Computed values

a rocksalt-structured MgO/CaO superlattice with (001) interfaces (2 and 2 cation planes in turn, stress-free) was studied in HSE06 on r2SCAN+rVV10 geometries (remark: not checked against measurements), where its energy relative to 0.5 rock-salt MgO + 0.5 rock-salt CaO equals 228.3 meV per formula unit.